Calculated properties

LDA predicts that Be$_{12}$Ta [I4/mmm] has a density of states within about 0.4 eV of the Fermi level of 0.192 states/eV per atom. HISS+SOC predicts that Li$_4$YSc$_3$Te$_8$ [C2/m] has a calculated smallest direct gap of 1.264 eV and a hole mass (harmonic mean over directions) of 0.240 m_e. HSE06 predicts that Sc3Ni2Cd [P4/mmm] has a Poisson's ratio (Hill average) of 0.261, a longitudinal speed of sound in a polycrystal of 5.245 km/s, a transverse speed of sound in a polycrystal of 2.984 km/s and an elastic Debye temperature of 377.8 K. PBEsol+DMFT gives Li2MoTe4 [I-42m] (at 1 GPa) a largest lasting moment of a d shell in the paramagnet of 0.000 μB and a largest instantaneous moment of a d shell of 1.779 μB. PBEsol gives K2BaIrO5 [Immm] (-0.5% biaxial strain in the (001) plane) a density of states within about 0.2 eV of the Fermi level of 0.686 states/eV per atom, an energy relative to the unstrained cell of 0.677 meV/atom and a mean in-plane stress, positive in tension of -1.172 GPa. SevenNet-l3i5 (machine-learned potential) gives SrHgS$_2$O$_8$ [R-3] an energy of formation of -1.58 eV per atom. LDA gives W$_2$VS$_3$Se$_3$ [Cm] a calculated band gap of 0.00 eV. GAM predicts that ScInO$_3$ [P2/m] (on the lattice of GaInO3) has a calculated smallest direct gap of 1.352 eV.